## a-InGaZnO (In:Ga:Zn = 1:1:4), O atom (bonded to 1 In, 2 Ga and 1 Zn; 2.76 Å from the defect) at an O vacancy (charge 0; the missing O was bonded to 1 Ga and 3 Zn; nearest metals Zn at 1.5 Å, Ga at 1.6 Å, Zn at 2.2 Å, Zn at 2.6 Å and Zn at 2.8 Å)
HSE06 on r2SCAN geometries results
remark: such values missed their lab check; a learned potential made the glass; includes a lasting rearrangement of the glass
nuclear quadrupole coupling constant C_Q of ¹⁷O: -1.20 MHz

## amorphous Ga-Zn-O with Ga:Zn = 2:1, O atom (neighbours Ga at 1.84 Å (which has 4 O), Ga at 1.85 Å (3 O), Zn at 1.97 Å (4 O); 2.59 Å from the defect) at an O vacancy (charge +1; the missing O was bonded to 2 Ga and 1 Zn; nearest metals Ga at 1.8 Å, Zn at 2.4 Å, Ga at 3.0 Å, Ga at 3.1 Å and Ga at 3.2 Å)
LAK on r2SCAN geometries results
remark: a learned potential made the glass; this form is never the stable one in HSE06
spin-up minus spin-down s-electron count in the atomic PAW sphere: 0.007 electrons
p-orbital spin population in the atom's PAW sphere: 0.063 electrons

## H2S adsorbed on a β-Si3N4(0001) surface terminated with 6.0 OH nm⁻² and 6.0 NH nm⁻², coverage 0.67 per nm², intact
r2SCAN+rVV10 results
remark: the surface is metastable, as it has a lower form
E_def,surf: 0.11 eV
deformation energy of the adsorbate: 0.00 eV
interaction energy of adsorbate and substrate frozen in their adsorbed geometries: -0.44 eV
ΔEc,nl on adsorption (nonlocal dispersion term): -0.12 eV
change in zero-point energy upon adsorption: 0.06 eV
highest harmonic vibrational frequency of the adsorbate: 2662 1/cm

## isolated neutral Cl–Fe diatomic system, lowest electronic state found, head-on collision, by centre-of-mass energy
scalar-relativistic ωB97M-V results
remark: not checked against measurements
r_min at 1 eV: 1.580 Å
r_min at 3 eV: 1.513 Å
r_min at 10 eV: 1.363 Å
r_min at 30 eV: 1.157 Å
r_min at 100 eV: 0.892 Å
r_min at 300 eV: 0.691 Å

## isolated neutral Si–V diatomic system, lowest electronic state found, relative to the separate atoms
scalar-relativistic CCSD(T) results
remark: not checked against measurements
pair potential V(r) at r = 1.6 Å: 2.993 eV
pair potential V(r) at r = 1.8 Å: -0.077 eV
pair potential V(r) at r = 2 Å: -1.192 eV

## one Ti atom on free-standing graphene with a single C vacancy whose 3 rim atoms are replaced by N
r2SCAN+rVV10 results
remark: this method missed its lab check
binding energy at the most stable site, relative to the free atom (positive = bound): 6.06 eV
energy at the top of the pass-through barrier, relative to the atom far from the sheet: -3.77 eV
most favourable site energy per Ti atom relative to bulk Ti: -1.18 eV
ETS for penetration vs. bulk Ti: 1.10 eV
relative energy of the deepest site (zero: adatom on pristine sheet): -4.56 eV
energy change from an adatom on the pristine sheet to the transition state for crossing the sheet: -2.27 eV

## cubic diamond (C), Cr substitutional (CrC), neutral, 2 unpaired electrons, 1e20 defects/cm³
r2SCAN + T-matrix and Boltzmann transport results
remark: this method missed its lab check; leaves out scattering by the defect's spin or reorientation
LTC at 300 K with a 20 nm boundary MFP: 61.9 W/(m·K)
LTC at 300 K with a 100 nm boundary MFP: 163 W/(m·K)
LTC at 300 K with a 1000 nm boundary MFP: 307 W/(m·K)

## wurtzite-type AlN with boron substituted on 8.33% of the cation sites, stress-free, one quasi-random Al44B4N48 cell, lowest unconstrained path found for polarization reversal in 48 formula units
r²SCAN results
remark: not checked against measurements
activation barrier for ferroelectric switching: 81.2 meV per formula unit

## a-InGaZnO (In:Ga:Zn = 3:1:1), O atom (neighbours In at 2.11 Å (which has 6 O), In at 2.13 Å (4 O), In at 2.26 Å (5 O); 2.68 Å from the defect) at an O vacancy (charge +1; the missing O was bonded to 3 In; nearest metals In at 2.1 Å, In at 2.1 Å, In at 2.1 Å, Ga at 3.5 Å and In at 3.8 Å)
r²SCAN results
remark: not checked against measurements; a learned potential made the glass; this form is never the stable one in HSE06
¹⁷O Fermi contact term: -72.0 MHz
smallest-magnitude ¹⁷O A-tensor principal component: -58.0 MHz
¹⁷O hyperfine principal value (intermediate in magnitude): -59.0 MHz
¹⁷O hyperfine tensor eigenvalue of greatest magnitude: -100 MHz

## gas-phase reaction HfBr2 → HfBr + Br
ωB97M(2)//PBE0-D3(BJ) results
remark: not checked against measurements; spin-orbit coupling is treated only roughly
bond dissociation enthalpy, ΔH_298: 458.8 kJ/mol

## MgCu2-type SrPt2, r2SCAN structure
r2SCAN with spin–orbit coupling + Boltzmann transport with a constant mean free path results
remark: not checked against measurements
orbital magnetoresistance with the field perpendicular to the current (three-axis average, field × mean free path = 100 T nm): 1.1 %
orbital magnetoresistance with the field perpendicular to the current (three-axis average, field × mean free path = 1000 T nm): 50 %
orbital Δρ∥/ρ0 averaged over three axes at Bℓ = 100 T·nm: 0.65 %
orbital Δρ∥/ρ0 averaged over three axes at Bℓ = 1000 T·nm: 19 %

## amorphous InGaZnO4 (cooled at 3 K/ps), Zn atom (bonded to 5 O; 3.29 Å from the defect) at an O vacancy holding one H (charge -1; as H on metal; the missing O was bonded to 2 Ga and 1 Zn; nearest metals Zn at 1.4 Å, Ga at 1.4 Å, Ga at 2.0 Å, Zn at 3.4 Å and Zn at 3.7 Å)
HSE06 on r2SCAN geometries results
remark: such values missed their lab check; a learned potential made the glass; it may ionize in a larger cell; metals trap two of the electrons, and in HSE06 such forms are almost never as stable as charge +1
⁶⁷Zn quadrupole coupling constant (C_Q): -34.5 MHz

## TiCl3 adsorbed on the Si-terminated TiSi(210) surface (b < c < a)
detailed balance with unit sticking on r2SCAN+rVV10//rev-vdW-DF2 results
remark: the same calculation in rev-vdW-DF2 missed its lab check on binding energies
base-10 logarithm of the desorption rate constant in s⁻¹ at 200 °C: -14.3
base-10 logarithm of the desorption rate constant in s⁻¹ at 300 °C: -8.7
base-10 logarithm of the desorption rate constant in s⁻¹ at 400 °C: -4.8

## B4 ZnO, F–vacancy defect pair (FO–VO), charge +1, atom: Zn with 2 O at 1.97 Å, 1 F at 2.32 Å and 1 Zn at 2.69 Å, 1.6 Å from the defect
PBEsol ΔSCF on r2SCAN geometries results
remark: such values missed their lab check, which had only other elements
Zn 2p core-electron binding energy shift (ΔCEBE) relative to the pristine lattice: 1.21 eV

## CH on Si-terminated NiSi2(111)
RPBE//rev-vdW-DF2 results
remark: the same calculation in rev-vdW-DF2 missed its lab check
formation energy w.r.t. CH4(g) + H2(g): 2.16 eV

## TaNCl2 adsorbed on the N termination of epsilon-TaN(10-11)
optB88-vdW//rev-vdW-DF2 results
remark: the same calculation in rev-vdW-DF2 missed its lab check; some starts fell apart, so it may be short-lived
energy of formation from Ta(s), HCl(g), NH3(g) and H2(g): -5.77 eV

## hexagonal GaN, antisite Ga on the N sublattice (GaN), charge -2
r²SCAN results
q_Bader(Ga) for one atom 0.0 Å from the defect center: -0.58 e
mean Bader charge on 4 Ga atoms at 2.2 Å from the defect centre: 1.09 e
q_Bader(Ga) for one atom 3.1 Å from the defect center: 1.62 e
mean Bader charge on 10 N atoms at 3.3 Å from the defect centre: -1.61 e

## polar orthorhombic (Pca21) HfO2 with In on 6.25% of the cation sites and compensating vacancies on 1.56% of the O sites, (001) film at 0% biaxial strain, one quasi-random Hf30In2O63 cell, single domain, axis 1 the long one and 3 along the polarization as counted from fluorite
PBEsol results
remark: not checked against measurements
d33,eff of a clamped film along the film normal: -2.96 pm/V

## oxygen vacancy with incorporated fluorine near the interface between amorphous SiO2 and the amorphous InGaZnO4 beneath it, 3.1 Å into the amorphous InGaZnO4 from interface 2
HSE06 results
remark: one site in one model; not checked against measurements
Eb(F) at constant q = +1 (vs. free F atom, Eb > 0 means bound): 5.48 eV
binding energy of F relative to a free F atom (positive if bound), Fermi level at the CBM of amorphous InGaZnO4: 5.12 eV

## isolated neutral Sc–Pt diatomic system, lowest electronic state found, relative to the separate atoms
scalar-relativistic r2SCAN results
remark: not checked against measurements
pair potential V(r) at r = 0.7 Å: 685.2 eV
pair potential V(r) at r = 0.8 Å: 395.7 eV
pair potential V(r) at r = 0.9 Å: 234.3 eV

## reaction Ru(Me-amd)2(CO)2* → Ru(Me-amd)(CO)2* + Me-amd* on Ru(0001) precovered with 5.0 H per nm², 1.59 nm² cell, Me-amd: N,N'-dimethylacetamidinate
harmonic transition-state theory on rev-vdW-DF2 results
remark: this method missed its lab check on clean surfaces' barriers; the search may have missed a lower arrangement of the layer; DFT didn't follow the whole path; may be too fast, as any rise to the separated fragments isn't counted
log10 of the forward rate constant in s⁻¹ at 200 °C: 11.5
log10 of the forward rate constant in s⁻¹ at 300 °C: 11.9
log10 of the forward rate constant in s⁻¹ at 400 °C: 12.2
log₁₀ of the reaction probability per gas-surface collision at 300 °C, without blocking by the layer: 0.0

## OH-terminated amorphous Al2O3 (7.2 OH nm⁻²), reaction MoOF4 → MoOF3* + F* at a full inhibitor layer of aniline (bound by aniline + OH* → C6H6N* + H2O; 4.5 per nm²), 1.11 nm² cell, gas at 10 Pa
transition-state theory on HSE06-D3(BJ)//r2SCAN+rVV10 results
remark: not checked against measurements; from a constrained structure, not a true saddle; in the adsorbed product the ligand only bridges to the surface; one patch of a glass that a learned potential made; the product can fall back, so it assumes a further step that takes 1 s; the slab has a lower form; the top may be a constrained point on the way into the layer; with estimated vibrations
log10 of the net rate per site in s⁻¹ at 250 °C, for this reaction in the absence of competing ones: -14.6
log10 of the net rate per site in s⁻¹ at 400 °C, for this reaction in the absence of competing ones: -14.5
log10 of the net rate per site in s⁻¹ at 550 °C, for this reaction in the absence of competing ones: -14.4

## clean Si(001)-2×1, band of the Si-H stretch of SiH bonded to three Si (one mode per cell) at the reacting site after the step SiH2Cl2(g) → SiHCl2* + H* (at the two atoms of one dimer (bare Si and bare Si)), 2.4 nm² cell
r2SCAN+rVV10 results
remark: not checked against measurements; this method's intensities are noisy on Si and Ge, and weak ones by twofold or more; the product may have lower forms
out-of-plane IR intensity per cell: 7.5 km/mol

## vacuum-separated ZrO2 (011) slab containing 8 cation planes and constructed from the non-centrosymmetric orthorhombic structure (space group Pca2_1), polar axis c, with 3 HF taken up on each face per 38 Å² cell
PBEsol on r2SCAN+rVV10 geometries results
remark: not checked against measurements; sensitive to the arrangement of H
vacuum level offset ΔE_vac (positive polar face minus negative polar face): -1.17 eV

## Ni(CH3N(CH3)CH2C(CH3)O)(dmap) adsorbed on Ni-terminated δ-Ni2Si(100) (axes b < a < c), dmap: 1-dimethylamino-2-propoxide
rev-vdW-DF2 results
Bader charge on the adsorbate (net): -0.73 e
work-function difference between the surface with and without the adsorbate, one adsorbate per 1.57 nm²: -1.44 eV
highest harmonic wavenumber of the adsorbate: 3084 1/cm

## monoclinic HfO2, P atom occupying a Hf lattice site (PHf), charge -1, C1 symmetry
r²SCAN results
mean P–O distance (defect P to 3 O neighbours): 1.667 Å
total spin moment m_spin: 0 μ_B

## a-InGaZnO (In:Ga:Zn = 1:3:2), interstitial H (charge 0; as H on metal; nearest metals Zn at 1.8 Å, Ga at 2.4 Å, Ga at 2.6 Å, Ga at 3.1 Å and Ga at 3.3 Å)
LAK on r2SCAN geometries results
remark: not checked against measurements; a learned potential made the glass; this form is never the stable one in HSE06
RMS field spread σB of the whole In, Ga and H EPR hyperfine pattern about its center of gravity: 19.5 mT
standard deviation of the complete electron paramagnetic resonance line shape from hyperfine coupling to all indium, gallium and hydrogen nuclei but the single largest contributor: 2.5 mT
spin delocalization (participation ratio, fraction of the ~170-atom cell): 0.029

## the reaction CH3CHCH* → CH3CCH* + H* on Al-terminated RuAl(100)
optB88-vdW//rev-vdW-DF2 results
remark: not checked against measurements; the program warned about an electronic state
reaction energy relative to isolated adsorbed species, without coadsorbate interactions: 0.26 eV

## Cl substituting for one Nb atom at a depth of 3.3 Å in Si-terminated NbSi2(10-12), Cl relaxes off the site
r2SCAN+rVV10 on rescaled rev-vdW-DF2 geometries results
remark: the same calculation in rev-vdW-DF2 missed its lab check on pure metals; a host atom moved far off its site; metastable, as a structure with a displaced host atom lies lower
formation energy of substitutional Cl on the Nb site relative to HCl(g) − 1/2 H2(g) and Nb(s): 5.58 eV
energy of the impurity at this site relative to the same kind of site 4.1 Å deep (negative means more stable here): -0.48 eV

## clean GaAs(110), Zn atom (in C2H5Zn; bonded to C, and to As of the surface) of reacted ZnEt2 (split into C2H5Zn (on As) and C2H5 (on Ga)), coverage 0.74 per nm²
HSE06 ΔSCF on r2SCAN+rVV10 geometries results
remark: not checked against measurements; other products may be lower
core-level Zn 2p3/2 binding-energy shift (relative to Zn bonded to 2 C in gaseous ZnEt2): -1.01 eV

## Al(CH3CH(CH2)CH3)3 on the Al/Ni-terminated NiAl(110) surface
optB88-vdW//rev-vdW-DF2 results
remark: the same calculation in rev-vdW-DF2 missed its lab check on binding energies; some starts fell apart, so it may be short-lived
Gibbs adsorption energy within the harmonic approximation at 200 °C and 10 Pa: 0.08 eV
Gibbs adsorption energy within the harmonic approximation at 300 °C and 10 Pa: 0.37 eV
Gibbs adsorption energy within the harmonic approximation at 400 °C and 10 Pa: 0.67 eV

## decomposition of chemisorbed or physisorbed AlH2Cl to surface-bound AlH2 and Cl on Al/Ir-terminated IrAl(110)
harmonic transition-state theory on r2SCAN+rVV10//rev-vdW-DF2 results
remark: the same calculation in rev-vdW-DF2 missed its lab check on barriers
log10 of the reactive sticking coefficient at 300 °C: 0.0